{"compound": "Pd6GaAl", "space_group": "No. 123", "system": "under an applied pressure of 1.5 GPa", "method": "GGA-PBE", "density of states within about 0.2 eV of the Fermi level [states/eV per atom]": 0.796}